Computed values

Compound; Space group; Functional; Remark; Result
IrIn2O6; P42/mnm; r2SCAN+rVV10; -; "largest atomic moment 0.37 μB; magnetisation 0.00 T; lead of parallel spins over the best other order -17 meV per magnetic atom"
NaSr2La5Zn16Al8; P4/mmm; r2SCAN+rVV10; the magnetic order is undecided; "largest atomic moment 0.05 μB; magnetisation 0.01 T; size of the spin polarisation at Fermi level 3 %"